Simulation summary

Compound  Space group  Method  Result
C16H12K2N4O22U  P-1  r2SCAN+U  elastic constant (C44) 14.5 GPa; elastic constant (C55) 10.0 GPa; elastic constant (C66) 8.7 GPa; elastic constant (C14) 1.5 GPa; elastic constant (C15) 0.7 GPa; elastic constant (C16) -0.7 GPa
monoclinic RhAsP  P2₁  r²SCAN  elastic constant (C44) 93.6 GPa; elastic constant (C55) 84.8 GPa; elastic constant (C66) 112 GPa; elastic constant (C15) 16.8 GPa; elastic constant (C25) -16.2 GPa; elastic constant (C35) -38.4 GPa
EuHgSnS4  Ama2  r2SCAN+rVV10  elastic constant (C44) 22.8 GPa; elastic constant (C55) 19.2 GPa; elastic constant (C66) 15.3 GPa
monoclinic MgCl₂·2H₂O  C2/m  r2SCAN+rVV10  elastic constant (C11) 33.3 GPa; elastic constant (C12) 23.6 GPa; elastic constant (C13) 19.0 GPa; elastic constant (C22) 55.2 GPa; elastic constant (C23) 24.9 GPa; elastic constant (C33) 61.1 GPa